* Sc6IrAg5 [C2/m], neutral Ir-on-Ag antisite (site 2 of 3), 36-atom cell: r2SCAN average outward breathing displacement of the defect's nearest neighbours -0.040 Å, maximum atomic displacement in the host lattice 0.151 Å
* PtCo3Rh2Al6 [Amm2, #38]: HSE06 D(E) averaged from about 0.4 eV below to about 0.4 eV above EF 0.254 states/eV per atom, largest local magnetic moment (spin contribution) 1.516 μ_B
* Sr6CSeCl6 [P4/mmm, #123], neutral C-on-Cl antisite (site 1 of 3), 28-atom cell: HSE06 computed largest energy gap near the Fermi level 0.275 eV, computed energy gap between occupied and unoccupied states 0.000 eV, net spin magnetisation per cell 3 μ_B, largest local magnetic moment (spin contribution) 0.740 μ_B
* SrTiNiAs2 [I-4m2, #119], (100) face, 3.9 Å film: PBEsol VBM depth below vacuum 3.9 eV
* Y2CF2, thin (11-20)-oriented layer, about 7 Å thick (on the ordered crystal's own axes): PBEsol VBM depth below vacuum 3.0 eV
* ScS [P63/mmc, #194]: HSE06 (remark: doubtful: it includes the strain energy of another functional's geometry) formation energy per atom -2.1 eV per atom [expt.: ScS (NaCl type, Fm-3m): formation enthalpy = -413 kJ/mol (298 K)]
* CuIn6Sb2 [P-62m, #189], (10-10) face, 6.8 Å film: PBEsol surface energy 0.4 J m-2
* BaSn5Te6 [C2/m, #12], (010) face, 13.6 Å film: r2SCAN surface energy 0.3 J m-2
* W2S3Te [P2/m], sheet, 2 layers: HSE06+D3 mean nearest-neighbour distance 2.440 Å, vertical distance between the top and bottom atoms 10.07 Å, mean interlayer d-spacing 6.829 Å
* CoMg8 [P-62m, #189]: PET-OMat-S (machine-learned potential) GH 19.30 GPa, aggregate Young's modulus Y (VRH) 49.21 GPa, elastic tensor component C11 63.73 GPa, elastic tensor component C12 28.96 GPa, elastic tensor component C13 21.26 GPa, elastic tensor component C33 58.85 GPa
* Ba2Pd6GeAs [R-3m, #166], (11-20) face, 13.3 Å film: optPBE-vdW (remark: doubtful: it includes the strain energy of another functional's geometry) surface energy 0.9 J m-2
* BeAg2SnTe4 [I-42m, #121]: SCAN+rVV10 (remark: doubtful: the average over energy may be far from the value at the Fermi level itself, and can even change the other way) D(E) averaged from about 0.4 eV below to about 0.4 eV above EF 0.217 states/eV per atom
* Mn4Co2SiGe [P-4m2, #115]: PBEsol net spin moment 0.8 Bohr magnetons per atom
* K2GeF6 [Fm-3m, #225]: HSE06 computed band-gap energy 8.7 eV
* ordered Cs0.5Rb0.5Se3 [P1, #1]: PET-OMat-S (machine-learned potential) GH 3.99 GPa, aggregate Young's modulus Y (VRH) 10.25 GPa, highest Γ-point phonon frequency of the simulation cell 252.1 cm⁻¹, mixing energy relative to CsSe3 and RbSe3 in the P-1 structure 2.571 meV per atom, isotropic Poisson ratio (VRH) 0.283, polycrystalline longitudinal elastic wave velocity vl 1.851 km s⁻¹
* Sn2Si4CGe5 [R3], neutral O interstitial, 24-atom cell, from the pure elements: PBEsol defect formation energy -2.9 eV